Calculated properties

V3K3O8 (space group P-3m1) by spin-polarised G0W0 from HSE06 => separation between the conduction band edge and the lowest unoccupied d level in G₀W₀ starting from HSE06 0.00 eV
orthorhombic CoLa2O4 by spin-polarised G0W0 from HSE06 => separation between the conduction band edge and the lowest unoccupied d level in G₀W₀ starting from HSE06 0.37 eV
elpasolite CrNaRb2F6 by spin-polarised G0W0 from HSE06 => separation between the conduction band edge and the lowest unoccupied d level in G₀W₀ starting from HSE06 0.00 eV
V2CuO6 (space group P-1) by spin-polarised G0W0 from HSE06 => separation between the conduction band edge and the lowest unoccupied d level in G₀W₀ starting from HSE06 0.00 eV
NiMg3O4 (space group Pm-3m) by spin-polarised G0W0 from HSE06 => separation between the conduction band edge and the lowest unoccupied d level in G₀W₀ starting from HSE06 0.00 eV
Ni4SrO8 (space group R-3m) by spin-polarised G0W0 from HSE06 => separation between the conduction band edge and the lowest unoccupied d level in G₀W₀ starting from HSE06 0.00 eV
NiRb2O2 (space group I4/mmm) by spin-polarised G0W0 from HSE06 => separation between the conduction band edge and the lowest unoccupied d level in G₀W₀ starting from HSE06 0.00 eV
MnBO3 (space group C2/c) by spin-polarised G0W0 from HSE06 => separation between the conduction band edge and the lowest unoccupied d level in G₀W₀ starting from HSE06 0.00 eV
VZnAs2S6 (space group C2) by spin-polarised G0W0 from HSE06 => separation between the conduction band edge and the lowest unoccupied d level in G₀W₀ starting from HSE06 2.74 eV
MnFe2O4 (space group Imma) by spin-polarised G0W0 from HSE06 => separation between the conduction band edge and the lowest unoccupied d level in G₀W₀ starting from HSE06 0.00 eV
crednerite MnCuO2 by spin-polarised G0W0 from HSE06 => separation between the conduction band edge and the lowest unoccupied d level in G₀W₀ starting from HSE06 0.00 eV
FeO (space group C2/c), start: HSE06 by spin-polarised G0W0 from HSE06 => separation between the conduction band edge and the lowest unoccupied d level in G₀W₀ starting from HSE06 1.17 eV
Mn2AlCr3S8 (space group R-3m) by spin-polarised G0W0 from HSE06 => separation between the conduction band edge and the lowest unoccupied d level in G₀W₀ starting from HSE06 0.00 eV
In3VO6 (space group R-3) by spin-polarised G0W0 from HSE06 => separation between the conduction band edge and the lowest unoccupied d level in G₀W₀ starting from HSE06 1.39 eV
V2TiO4 (space group Imma), start: HSE06 by spin-polarised G0W0 from HSE06 => separation between the conduction band edge and the lowest unoccupied d level in G₀W₀ starting from HSE06 0.00 eV